Calculated properties

Calculations on t-phase ZrO2 (space group P42/nmc) with 6.25 cation% Si (clamped to the polar phase's (111) plane at -2% biaxial strain, in its own lowest orientation, one quasi-random Zr30Si2O64 cell) with r2SCAN+rVV10 yield a mean Bader charge of Si of 3.31 e, a mean Bader charge of Zr of 2.69 e and a mean Bader charge of O of -1.37 e.
Calculations on antipolar orthorhombic (Pbca) HfO2 with Si on 6.25% of the cation sites, with the dopants filling adjacent cation planes in turn, normal to the polar phase's c axis (stress-free, Hf30Si2O64 cell) with r2SCAN+rVV10 yield a mean Bader charge of Si of 3.30 e, a mean Bader charge of Hf of 2.73 e and a mean Bader charge of O of -1.38 e.
With r2SCAN+rVV10, we obtain for antipolar orthorhombic (Pbca) HfO2 with Si on 12.5% of the cation sites, with the dopants filling adjacent cation planes in turn, normal to the polar phase's c axis (stress-free, Hf28Si4O64 cell) a mean Bader charge of Si of 3.30 e, a mean Bader charge of Hf of 2.73 e and a mean Bader charge of O of -1.40 e.
With r2SCAN+rVV10, we obtain for antipolar orthorhombic (Pbca) Hf0.5Zr0.5O2 with Si on 6.25% of the cation sites (clamped to the polar phase's (111) plane at +3% biaxial strain, in its own lowest orientation, one quasi-random Hf15Zr15Si2O64 cell) a mean Bader charge of Si of 3.28 e, a mean Bader charge of Hf of 2.73 e, a mean Bader charge of Zr of 2.69 e and a mean Bader charge of O of -1.37 e.
With r2SCAN+rVV10, we obtain for polar orthorhombic (Pca2_1) ZrO2, Si on 3.12% of cation sites, uncompensated O vacancies on 3.12% of O sites (stress-free, one quasi-random Zr31SiO62 cell) a mean Bader charge of Si of 3.30 e, a mean Bader charge of Zr of 2.61 e and a mean Bader charge of O of -1.36 e.
Calculations on a random diamond-cubic Si0.917Ge0.083 alloy with r²SCAN yield a mean Bader charge of Si of 0.03 e and a mean Bader charge of Ge of -0.36 e.